When the reaction NH3(g) + H* → NH2* + H2(g) (exchange with a surface group; the molecule's H atom bonds to the surface group's H atom, and the rest of the molecule stays on the surface) at a surface Ga atom on otherwise uncovered (10-10) surface of GaN (surface supercell of 1.32 nm²) is calculated with r²SCAN+rVV10, the Bader charge on the reacting Ga atom in the transition state is 1.66 e and the Bader charge on the reacting N atom in the transition state is -1.28 e.